Calculated properties

Crystal, Space group, Case, Theory, Remark, Result
α-Ti, P63/mmc, +4.5% shear strain between [0001] and [11-20], rSCAN, "doubtful: the average over energy may be far from the value at the Fermi level itself, and can even change the other way", DOS near EF (about ±0.2 eV) 0.982 states/eV per atom
VPd2, Immm, "+2% biaxial strain in the (010) plane, other dimensions held", r²SCAN, -, DOS near EF (about ±0.2 eV) 0.861 states/eV per atom; mean magnitude of the group velocity on the Fermi surface 3.876 10⁵ m/s; strain energy 14.37 meV atom⁻¹; mean in-plane stress σ∥ (positive = tensile) 7.673 GPa
Ce2Pt4ZnAl3, No. 115, -, LDA, -, DOS near EF (about ±0.2 eV) 1.647 states/eV per atom; spin polarization P close to the Fermi level 25.24 %; largest local magnetic moment (spin contribution) 0.299 μ_B
CuO2F, No. 20, -, GGA-PBEsol, -, DOS near EF (about ±0.2 eV) 0.177 states/eV per atom
2H-TaSe2, -, -1% uniaxial strain parallel to [11-20], HISS+SOC, -, DOS near EF (about ±0.2 eV) 0.448 states/eV per atom
Ag3Cu4, No. 139, "(001) biaxial strain, ε = -2%", GGA-PBEsol, -, DOS near EF (about ±0.2 eV) 0.289 states/eV per atom; strain energy 1.132 meV atom⁻¹; mean in-plane stress σ∥ (positive = tensile) -0.750 GPa
PtS2, No. 58, -, GGA-PBEsol, -, DOS near EF (about ±0.2 eV) 0.426 states/eV per atom; G_Hill 26.84 GPa; Hill Young's modulus EH 75.50 GPa; Poisson's ratio from the Hill-averaged bulk and shear moduli 0.406; longitudinal wave velocity of the polycrystalline aggregate 4.558 km/s; aggregate shear-wave velocity VS 1.811 km/s
Au2In2Sn, P-3m1, -, rMS-RPBEl, "doubtful: the k-mesh, or the interpolation on it, may be too coarse", DOS near EF (about ±0.2 eV) 0.375 states/eV per atom
U3Si, No. 140, -, rMS-RPBEl, -, DOS near EF (about ±0.2 eV) 2.140 states/eV per atom
Nb2Fe2In, No. 127, -, AM05, -, DOS near EF (about ±0.2 eV) 0.864 states/eV per atom
Mg3Co4Ga, P4/mmm, on the lattice of Mg3Rh4Ga, GGA-PBEsol, -, DOS near EF (about ±0.2 eV) 1.411 states/eV per atom; spin polarization P close to the Fermi level -59.85 %; G_Hill 43.83 GPa; Hill Young's modulus EH 108.7 GPa; elastic stiffness constant C11 102.7 GPa; elastic stiffness constant C12 61.82 GPa
BaZn2Bi2, P-3m1, -, HSE, -, DOS near EF (about ±0.2 eV) 0.042 states/eV per atom